Calculated properties

β-Ga2O3 in C2/m, H_i–Li_Ga center, charge +1, spin 1, on the Ga site with 4 O at a mean 1.84 Å, about Cs symmetry, nucleus: Ga with 4 O at 1.82 to 1.85 Å, 3.25 Å from the atom with the most spin by PBEsol on HSE06 geometries => nuclear quadrupole coupling constant (NQCC) of gallium-69 -18.1 MHz, site spin magnetisation (Voronoi-cell integration) -0.002 electrons
wurtzite GaN, P_N–Mn_Ga center, charge +2, spin 1, about C3v symmetry, nucleus: Ga with 4 N at 1.91 to 2.02 Å, 2.96 Å from the atom with the most spin, mean of 3 alike by r2SCAN on HSE06 geometries => nuclear quadrupole coupling constant (NQCC) of gallium-69 28.1 MHz, site spin magnetisation (Voronoi-cell integration) 0.010 electrons
cubic MgO in Fm-3m, H_i–Ga_Mg center, charge -1, spin 1/2, about C3v symmetry, nucleus: Ga with 1 H at 1.61 Å, part of the defect and with the most spin by HSE (remark: this charge is never the stable one) => nuclear quadrupole coupling constant (NQCC) of gallium-69 -50.4 MHz, asymmetry parameter of the electric-field-gradient (EFG) tensor 0.00, site spin magnetisation (Voronoi-cell integration) 0.412 electrons, PAW-sphere s spin population of the atom 0.360 electrons, local p-channel spin population (PAW-sphere projection) 0.040 electrons, integrated d spin density inside the atomic PAW sphere 0.002 electrons
α-quartz SiO2 in P3_221, Ge_Si–Ga_Si center, charge +1, spin 1, about C1 symmetry, nucleus: Ga with 4 O at 1.73 to 1.95 Å, part of the defect, 1.95 Å from the atom with the most spin by HSE => nuclear quadrupole coupling constant (NQCC) of gallium-69 -59.9 MHz, asymmetry parameter of the electric-field-gradient (EFG) tensor 0.67, site spin magnetisation (Voronoi-cell integration) -0.013 electrons, PAW-sphere s spin population of the atom -0.009 electrons, local p-channel spin population (PAW-sphere projection) -0.019 electrons, integrated d spin density inside the atomic PAW sphere 0.007 electrons
tetragonal rutile SnO2, H_i–Ga_Sn center, charge +1, spin 1/2, about C1 symmetry, nucleus: Ga with 6 O at 1.88 to 2.25 Å, part of the defect, 2.25 Å from the atom with the most spin by PBEsol on HSE06 geometries => nuclear quadrupole coupling constant (NQCC) of gallium-69 17.2 MHz, site spin magnetisation (Voronoi-cell integration) -0.004 electrons